DFT results

compound	symmetry	case	theory	remark	surface energy per unit area [J/m2]	expt.
disilicon dinitride oxide	Cmc21, orthorhombic	(110)-oriented surface, d_slab = 4.7 Å	MACE-MPA-0 (machine-learned potential)	-	1.73	-
TiHfSi4	Amm2, orthorhombic	(010)-oriented surface, d_slab = 3.6 Å	DFT (PBEsol)	doubtful: it includes the strain energy of another functional's geometry	2.30	-
Au5CuSn6	P-3m1	(10-10) surface, 7.6 Å film	MACE-MPA-0 (machine-learned potential)	-	0.49	-
C54 TiSi2	Fddd	(010) surface, 10.2 Å film	PET-OMat-S (machine-learned potential)	-	1.85	-
TaVH	Cm	(010) surface, 4.8 Å film	DFT (PBEsol)	-	2.86	-
dinickel boride	I4/mcm, tetragonal	(100)-oriented surface, d_slab = 7.5 Å	DFT (r2SCAN)	-	2.95	-
ZnLi2	R3m, rhombohedral	(11-20)-oriented surface, d_slab = 10.0 Å	PET-OMat-S (machine-learned potential)	-	0.43	-
L10 FeNi	-	(110)-oriented surface, d_slab = 10.5 Å	DFT (PBEsol)	-	2.76	-
Ge	P63/mmc	(0001) surface, 12.4 Å film	LDA (VWN)	doubtful: it includes the strain energy of another functional's geometry	0.54	Ge (Fd-3m): surface energy 1.06 J/m² ({111} implied)
orthorhombic vanadium(V) oxide	Pmmn, orthorhombic	(010)-oriented surface, d_slab = 17.5 Å	MACE-MPA-0 (machine-learned potential)	-	0.58	-
Al2CTe	R3m, rhombohedral	(11-20)-oriented surface, d_slab = 5.4 Å	DFT (PBEsol)	-	0.81	-
cubic double perovskite BYNO	-	(110)-oriented surface, d_slab = 11.9 Å	DFT (PBEsol)	-	1.27	-
SiO2	C2221	(110) surface, 4.4 Å film	PET-OMat-S (machine-learned potential)	-	0.54	SiO2 (amorphous): mean surface energy 0.26 J/m² (siloxane (Si-O-Si) surface)
Al3B2P2As3	R3m, rhombohedral	(11-20)-oriented surface, d_slab = 7.5 Å	MACE-MPA-0 (machine-learned potential)	-	0.47	-
Ge2SiC	P3m1, trigonal	(11-20)-oriented surface, d_slab = 3.6 Å	PET-OMAD-S (machine-learned potential)	-	0.68	-
Li3Mo2AlO6	C2/m	(100) surface, 4.5 Å film	DFT (PBE)	doubtful: it includes the strain energy of another functional's geometry	2.30	-